TASK on r2SCAN+rVV10 geometries predicts that (001)-oriented polar orthorhombic Hf0.5Zr0.5O2 (space group Pca2_1) between short-circuited oxygen-terminated RuO2(100) electrodes (8 cation planes thick, ordered alloy, rutile RuO2 strained to fit the film, abrupt single-domain model, polarization counted from cubic fluorite, with 1/2 O added and 1/2 H added for each outermost cation at its top interface) (remark: not checked against measurements; sensitive to spin) has a difference between the polarities in the two interfaces' mean electron barrier (polarized up minus down) of 0.86 eV. PBEsol on r2SCAN+rVV10 geometries predicts that a shorted capacitor of polar (Pca21) Hf0.5Zr0.5O2 (111) between Pt(111) electrodes (6 cation planes thick, ordered alloy, fcc Pt strained to fit the film, abrupt single-domain model, polarization counted from cubic fluorite, with 1 O removed for each outermost cation at its top interface) (remark: not checked against measurements; an electrode reconstructed) has a difference between the polarities in the two interfaces' mean electron barrier (polarized up minus down) of -0.28 eV and an energy difference between the polarities (polarized up minus down) of 0.67 J/m². TASK on r2SCAN+rVV10 geometries predicts that a short-circuited Ir(001)/PbZr0.5Ti0.5O3(001)/Ir(001) capacitor with a tetragonal P4mm film (16 cation planes thick, ending in (Zr,Ti)O2 below and PbO above, ordered alloy, fcc Ir strained to fit the film, abrupt single-domain model) (remark: not checked against measurements; a band edge is near the Fermi level in r2SCAN+rVV10, so carriers may spill into the film) has a difference between the polarities in the two interfaces' mean electron barrier (polarized up minus down) of 0.52 eV. r2SCAN+rVV10 predicts that a wurtzite Al0.67Sc0.33N(0001) thin-film capacitor with its top and bottom Pt(111) electrodes shorted together (8 cation planes thick, ordered alloy with zigzag chains of the rarer cation, fcc Pt strained to fit the film, abrupt single-domain model, with Nb in place of the metal of the electrode's first plane at its top interface) (remark: not checked against measurements; an electrode reconstructed) has a difference between the polarities in the two interfaces' mean electron barrier (polarized up minus down) of 0.21 eV, an energy difference between the polarities (polarized up minus down) of 2.58 J/m² and a voltage on the top electrode that makes both polarities equally stable (to first order) of -1.16 V.